Computed values

When a Ga atom (neighbours O at 1.88, 1.90, 1.94 and 1.97 Å; H at 1.74 Å; nearest metal Ga at 2.93 Å; 1.74 Å from the defect) at an O vacancy holding two H (charge 0; as two H on metals; the missing O was bonded to 3 Ga; nearest metals Ga at 1.7 Å, Ga at 1.9 Å, Ga at 2.1 Å, Zn at 2.9 Å and Ga at 3.0 Å) in amorphous Ga-Zn mixed oxide with a molar Ga-to-Zn ratio of 5:1 is calculated with DFT (r2SCAN) (remark: not checked against measurements; a learned potential made the glass; with the core hole its sign may differ), the initial-state Ga 1s core-level shift (CLS) from the mean Ga binding energy in the defect-free film is 0.19 eV and the Ga 1s binding energy shift in the initial-state approximation, relative to the same atom without the defect is 0.20 eV.
We ran DFT (r2SCAN) on a Ga atom (bonded to 5 O; 2.43 Å from the defect) at interstitial H (charge -1; as a hydroxyl; nearest metals Ga at 2.3 Å, Ga at 2.4 Å, Ga at 2.6 Å, Ga at 3.0 Å and In at 3.3 Å) in amorphous In-Ga mixed oxide with a molar In-to-Ga ratio of 1:2 (remark: not checked against measurements; a learned potential made the glass; metals trap two of the electrons, and in HSE06 such forms are almost never as stable as charge +1; without the cell's charged background, about 0.2 eV higher per unit of positive charge; with the core hole its sign may differ) and found that its initial-state Ga 1s core-level shift (CLS) from the mean Ga binding energy in the defect-free film is 0.14 eV and its Ga 1s binding energy shift in the initial-state approximation, relative to the same atom without the defect is 0.27 eV.
We ran DFT (r2SCAN) on a Ga atom (bonded to 5 O; 3.75 Å from the defect) at interstitial H (charge +1; as a hydroxyl; nearest metals Ga at 2.3 Å, Zn at 2.3 Å, Ga at 2.4 Å, Ga at 2.5 Å and In at 2.8 Å) in amorphous In-Ga-Zn oxide (In:Ga:Zn = 1:4:1) (remark: not checked against measurements; a learned potential made the glass; without the cell's charged background, about 0.2 eV higher per unit of positive charge; with the core hole its sign may differ) and found that its initial-state Ga 1s core-level shift (CLS) from the mean Ga binding energy in the defect-free film is -0.34 eV and its Ga 1s binding energy shift in the initial-state approximation, relative to the same atom without the defect is 0.11 eV.
We ran DFT (r2SCAN) on a Ga atom (bonded to 4 O; to 5 O without the defect; 2.29 Å from the defect) at an O vacancy (charge +2; the missing O was bonded to 3 Ga; nearest metals Ga at 2.3 Å, Ga at 2.3 Å, Ga at 2.5 Å, Ga at 3.1 Å and Ga at 3.1 Å) in amorphous Ga2O3 (remark: not checked against measurements; a learned potential made the glass; without the cell's charged background, about 0.2 eV higher per unit of positive charge; with the core hole its sign may differ) and found that its initial-state Ga 1s core-level shift (CLS) from the mean Ga binding energy in the defect-free film is 0.24 eV and its Ga 1s binding energy shift in the initial-state approximation, relative to the same atom without the defect is 0.93 eV.
We ran DFT (r2SCAN) on a Ga atom (bonded to 4 O; 1.70 Å from the defect) at an O vacancy (charge +2; the missing O was bonded to 3 Ga; nearest metals Ga at 1.7 Å, Ga at 2.1 Å, Ga at 2.2 Å, Ga at 2.5 Å and Ga at 3.3 Å) in amorphous In-Ga oxide (In:Ga = 1:5) (remark: not checked against measurements; a learned potential made the glass; without the cell's charged background, about 0.2 eV higher per unit of positive charge; with the core hole its sign may differ) and found that its initial-state Ga 1s core-level shift (CLS) from the mean Ga binding energy in the defect-free film is -0.19 eV and its Ga 1s binding energy shift in the initial-state approximation, relative to the same atom without the defect is -0.30 eV.
We ran DFT (r2SCAN) on a Ga atom (bonded to 4 O; 3.69 Å from the defect) at interstitial H (charge -1; as H on metal; nearest metals Zn at 1.6 Å, Zn at 1.8 Å, Ga at 2.8 Å, Zn at 2.9 Å and Zn at 2.9 Å) in amorphous Ga-Zn oxide (Ga:Zn = 1:1) (remark: not checked against measurements; a learned potential made the glass; usually not the lowest form at this charge; without the cell's charged background, about 0.2 eV higher per unit of positive charge; with the core hole its sign may differ) and found that its initial-state Ga 1s core-level shift (CLS) from the mean Ga binding energy in the defect-free film is -0.58 eV and its Ga 1s binding energy shift in the initial-state approximation, relative to the same atom without the defect is -0.29 eV.